Computed values

* FeMoO4Br (Cm): r2SCAN+U+rVV10 formation energy per atom -1.53 eV atom⁻¹
* Ba3CdTa2O9 (P-3m1, No. 164): r2SCAN cell volume per atom 14.6 A^3/atom